Simulation summary

Ag3PS4 [Pmn21], +2.4% biaxial strain in the (001) plane by GGA-PBEsol -> direction-averaged hole mass mh (harmonic mean) 1.124 m₀, E(ε) − E(0) 5.253 meV/atom, mean biaxial stress (tension positive) 1.878 GPa
Ge3Hf3N8 [P-6], -1% biaxial strain in the (0001) plane by r²SCAN -> direction-averaged hole mass mh (harmonic mean) 1.432 m₀, E(ε) − E(0) 2.722 meV/atom, mean biaxial stress (tension positive) -2.776 GPa
YAlN2 [C2/m] by WC -> direction-averaged hole mass mh (harmonic mean) 0.936 m₀
In2Ga3P5 [R3m] by GGA-PBE -> direction-averaged hole mass mh (harmonic mean) 0.164 m₀
Sr2ZrTiO6 [Fm-3m] by GGA-PBEsol (remark: doubtful) -> direction-averaged hole mass mh (harmonic mean) 1.188 m₀
MgCdSn2O6 [R3], +2% uniaxial strain along [1-100] by GGA-PBEsol -> direction-averaged hole mass mh (harmonic mean) 2.182 m₀, E(ε) − E(0) 2.805 meV/atom, uniaxial normal stress (compression negative) 3.837 GPa
Mg3CdZn4O8 [Pm], ε_[001] = +2%, uniaxial by GGA-PBEsol -> direction-averaged hole mass mh (harmonic mean) 0.670 m₀, E(ε) − E(0) 2.159 meV/atom, uniaxial normal stress (compression negative) 2.920 GPa
Sr2HfPbO6 [P4/mmm] by TPSS (remark: doubtful: the pseudopotential, basis or grid may have caused an error) -> direction-averaged hole mass mh (harmonic mean) 0.817 m₀
ScCdInO4 [Imma], ε_[100] = -3%, uniaxial by GGA-PBE (remark: doubtful) -> direction-averaged hole mass mh (harmonic mean) 1.339 m₀
Rb4ZnHgCl8 [Pm] by GGA-PBEsol (remark: doubtful) -> direction-averaged hole mass mh (harmonic mean) 1.309 m₀
Pb2HfZrO6 [Fm-3m] by GGA-PBEsol (remark: doubtful) -> direction-averaged hole mass mh (harmonic mean) 0.711 m₀
Sr2TiGeO6 [Fm-3m] by PBE+U (remark: doubtful) -> direction-averaged hole mass mh (harmonic mean) 1.062 m₀
CsPbBrCl2 [P4/mmm] by GGA-PBE -> direction-averaged hole mass mh (harmonic mean) 0.192 m₀
Ge2SbScTe5 [P3m1], ε_[1-100] = -1%, uniaxial by GLLB-SC -> direction-averaged hole mass mh (harmonic mean) 0.125 m₀
Mg3Zn3S5Se [P3m1], under uniaxial strain of -2.25% in the [11-20] direction, other dimensions fixed by GGA-PBE -> direction-averaged hole mass mh (harmonic mean) 0.443 m₀, E(ε) − E(0) 3.624 meV/atom, uniaxial normal stress (compression negative) -2.247 GPa
LaScO3 [R-3c], at a pressure of 3 GPa by GGA-PBEsol -> direction-averaged hole mass mh (harmonic mean) 0.805 m₀
BaSn3O4 [Cm] by r²SCAN+rVV10 -> direction-averaged hole mass mh (harmonic mean) 1.209 m₀
Mg2SnGeO6 [R3] by GGA-PBE -> direction-averaged hole mass mh (harmonic mean) 1.921 m₀
Sn3S5Se [P3m1], under uniaxial strain of +3% in the [0001] direction, other dimensions fixed by PBE+D3(BJ) -> direction-averaged hole mass mh (harmonic mean) 0.520 m₀, E(ε) − E(0) 1.287 meV/atom, uniaxial normal stress (compression negative) 0.769 GPa
CdHgBr4 [P-4m2] by r²SCAN+D3(BJ) -> direction-averaged hole mass mh (harmonic mean) 0.811 m₀
TiZrS4 [P3m1], ε_[11-20] = +0.75%, uniaxial by GLLB-SC -> direction-averaged hole mass mh (harmonic mean) 0.677 m₀
Ge3Si [R3m] by GGA-PBE (remark: doubtful: the gap is so narrow that the bands may be inverted) -> direction-averaged hole mass mh (harmonic mean) 0.051 m₀
GaB5N6 [P-62m], (11-20) plane strained biaxially by -1.6% by r²SCAN+D3(BJ) -> direction-averaged hole mass mh (harmonic mean) 0.988 m₀, E(ε) − E(0) 6.355 meV/atom, mean biaxial stress (tension positive) -6.399 GPa
Mg4PbSiO8 [F-43m] by GGA-PBE (remark: doubtful) -> direction-averaged hole mass mh (harmonic mean) 3.621 m₀
AlVO4 [Cmmm] by rSCAN -> direction-averaged hole mass mh (harmonic mean) 1.678 m₀
Na2Mg2CS [P4mm], +1.5% biaxial strain in the (001) plane by r²SCAN -> direction-averaged hole mass mh (harmonic mean) 0.910 m₀
BeCd2ZnSe4 [Pm], +0.75% biaxial strain in the (100) plane by PBE+D3 -> direction-averaged hole mass mh (harmonic mean) 0.276 m₀
WO3 [Im-3] by GGA-PBE (remark: doubtful) -> direction-averaged hole mass mh (harmonic mean) 1.898 m₀
In3GaSe2S2 [P3m1], (0001) plane strained biaxially by -2.4% by LDA -> direction-averaged hole mass mh (harmonic mean) 0.271 m₀
W2Mo2S7Se, sheet, +0.5% biaxial strain in its plane by GGA-PBEsol (remark: doubtful) -> direction-averaged hole mass mh (harmonic mean) 2.870 m₀
Sc4InN5 [R-3m] by GGA-PBEsol -> direction-averaged hole mass mh (harmonic mean) 0.383 m₀
TiO2 [P6222], +2% (10-10) biaxial strain, out-of-plane dimension fixed by GFN1-xTB (tight binding) (remark: doubtful) -> direction-averaged hole mass mh (harmonic mean) 2.703 m₀; vs observed: unstrained TiO2 (anatase, I41/amd): hole mass 0.8 m_e (298 K)